We ran r2SCAN+rVV10 on the band of the skeletal bend at Hf bonded to three N and two O (mixed with the skeletal bend at N bonded to two C and Hf; torsion of CH3 bonded to N; one mode per cell) at the reacting site after the step O-H* + Hf(NEtMe)4 → O-Hf(NEtMe)3* + HNEtMe on α-cristobalite SiO2(101) with 4.9 single silanols per nm² (1.6 nm² cell) (remark: the product may have lower forms; less sure, as it couples to atoms that were held) and found that its assigned motion's contribution to the vibrational band is 22 %.
When the band of the twist of CH2 bonded to C and Si (mixed with the rock of CH3 bonded to C; the higher in wavenumber of 2 such; one mode per cell) at the reacting site after the step Si-H* + Si(nPr)Cl3 → Si-Si(nPr)Cl2* + HCl on H-passivated Si(100)-2×1 surface made up of H–Si–Si–H dimers (1.2 nm² cell) is calculated with r2SCAN+rVV10 (remark: the product may have lower forms), the assigned motion's contribution to the vibrational band is 36 %.